| compound | case | method | remark | result |
|---|---|---|---|---|
| aqueous reaction C6H16Si4 (SMILES C1[SiH]2C[SiH]3C[SiH]1C[SiH](C2)C3) + HF → C6H17FSi4 (SMILES C[SiH]1C[SiH]2C[SiH](F)C[SiH](C1)C2) | undissociated species, c = 1 mol/L, pure H2O as implicit solvent only | ωB97M-V/SMD//B3LYP-D4 | checked against only a few measurements; the continuum hydrates HF too weakly | Gibbs free energy change for the reaction at 25 °C -97.1 kJ/mol; electronic reaction energy ΔE -130.8 kJ/mol |
| solution-phase reaction CH3C(O)OOH + Si(OH)3(SiH(SiH3)2) → CH3COOH + Si(OH)3(OSiH(SiH3)2) (solvent: water) | undissociated species, c = 1 mol/L, pure H2O as implicit solvent only | ωB97M-V/SMD//B3LYP-D4 | checked against only a few measurements | Gibbs free energy change for the reaction at 25 °C -523.0 kJ/mol; electronic reaction energy ΔE -533.0 kJ/mol |
| aqueous reaction HOOCCOOH + Ti(OH)3(OTi(OH)3) → Ti(OH)3(OC(O)(C(O)(OH))) + Ti(OH)4 | undissociated species, c = 1 mol/L, pure H2O as implicit solvent only | DLPNO-CCSD(T)/CBS//B3LYP-D4 plus ωB97M-V/SMD solvation | checked against only a few measurements | Gibbs free energy change for the reaction at 25 °C 21.4 kJ/mol |
| aqueous reaction H2O2 + H16GeO2Si9 (SMILES [OH][Ge]1([OH])[SiH]2[SiH2][SiH]3[SiH2][SiH]([SiH2]2)[SiH2][SiH]1[SiH2]3) → H2O + H16GeO3Si9 (SMILES [OH][Ge]1([OH])[O][SiH]2[SiH2][SiH]3[SiH2][SiH]([SiH2]2)[SiH2][SiH]1[SiH2]3) | undissociated species, c = 1 mol/L, pure H2O as implicit solvent only | r2SCAN-D4/SMD//B3LYP-D4 | checked against only a few measurements | Gibbs free energy change for the reaction at 25 °C -424.5 kJ/mol |
| Cl2 + SiH2(GeH3)2 reaction yielding SiH2Cl(GeH3) + GeH3Cl in water | undissociated species, c = 1 mol/L, pure H2O as implicit solvent only | DLPNO-CCSD(T)/CBS//B3LYP-D4 plus ωB97M-V/SMD solvation | checked against only a few measurements | Gibbs free energy change for the reaction at 25 °C -324.4 kJ/mol |
| HCl + Ge(OH)(SiH3)3 reaction yielding H2O + GeCl(SiH3)3 in water | undissociated species, c = 1 mol/L, pure H2O as implicit solvent only | ωB97M-V/SMD//B3LYP-D4 | checked against only a few measurements | Gibbs free energy change for the reaction at 25 °C -62.6 kJ/mol; electronic reaction energy ΔE -77.8 kJ/mol |
| H3PO4 + Se(GeH3)(GeH2OH) reaction yielding P(O)(OH)2(OGeH2OH) + SeH(GeH3) in water | undissociated species, c = 1 mol/L, pure H2O as implicit solvent only | LC-ωPBE-D3(BJ)/SMD//B3LYP-D4 | checked against only a few measurements | Gibbs free energy change for the reaction at 25 °C 10.4 kJ/mol |
| H2O2 + Si(OH)3(SbH2) reaction yielding H2O + Si(OH)3(OSbH2) in water | undissociated species, c = 1 mol/L, pure H2O as implicit solvent only | LC-ωPBE-D3(BJ)/SMD//B3LYP-D4 | checked against only a few measurements | Gibbs free energy change for the reaction at 25 °C -429.1 kJ/mol |
| HF + Si(OH)3(CF3) reaction yielding CHF3 + SiF(OH)3 in water | undissociated species, c = 1 mol/L, pure H2O as implicit solvent only | DLPNO-CCSD(T)/CBS//B3LYP-D4 plus ωB97M-V/SMD solvation | checked against only a few measurements; the continuum hydrates HF too weakly | Gibbs free energy change for the reaction at 25 °C -173.7 kJ/mol |
| HCl + GeF2(OH)(OSiH3) reaction yielding SiH3(OH) + GeF2Cl(OH) in water | undissociated species, c = 1 mol/L, pure H2O as implicit solvent only | DLPNO-CCSD(T)/CBS//B3LYP-D4 plus ωB97M-V/SMD solvation | checked against only a few measurements | Gibbs free energy change for the reaction at 25 °C -18.8 kJ/mol |
| solution-phase reaction CH3C(O)OOH + Si(OH)3(Ge(GeH3)3) → CH3COOH + Si(OH)3(OGe(GeH3)3) (solvent: water) | undissociated species, c = 1 mol/L, pure H2O as implicit solvent only | PBE0-D3(BJ)/SMD//B3LYP-D4 | checked against only a few measurements | Gibbs free energy change for the reaction at 25 °C -431.0 kJ/mol |
| SiH(CH3)2(OSiH3) + HF reaction yielding SiHF(CH3)2 + SiH3(OH) in water | undissociated species, c = 1 mol/L, pure H2O as implicit solvent only | DLPNO-CCSD(T)/CBS//B3LYP-D4 plus ωB97M-V/SMD solvation | checked against only a few measurements; the continuum hydrates HF too weakly | Gibbs free energy change for the reaction at 25 °C -30.9 kJ/mol |
| HOCl + SiH3(GeH3) reaction yielding HCl + GeH2(OH)(SiH3) in water | undissociated species, c = 1 mol/L, pure H2O as implicit solvent only | ωB97M-V/C-PCM//B3LYP-D4 | checked against only a few measurements | Gibbs free energy change for the reaction at 25 °C -262.6 kJ/mol |
| the aqueous reaction HOCl + GeH2(OH)(SiH3) → HCl + GeH2(OH)(OSiH3) | undissociated molecules at 1 mol/L in pure water, no explicit solvent | r2SCAN-D4/SMD//B3LYP-D4 | checked against only a few measurements | Gibbs free energy change for the reaction at 25 °C -360.7 kJ/mol |
| H2O2 + Sn(OH)3(OSnF3) reaction yielding SnF3(OOH) + Sn(OH)4 in water | undissociated species, c = 1 mol/L, pure H2O as implicit solvent only | PBE0-D3(BJ)/SMD//B3LYP-D4 | checked against only a few measurements | Gibbs free energy change for the reaction at 25 °C 22.9 kJ/mol |
| SiF3(SbH2) + H2O reaction yielding SiF3(OH) + SbH3 in water | undissociated species, c = 1 mol/L, pure H2O as implicit solvent only | ωB97M-V/C-PCM//B3LYP-D4 | checked against only a few measurements | Gibbs free energy change for the reaction at 25 °C -95.0 kJ/mol |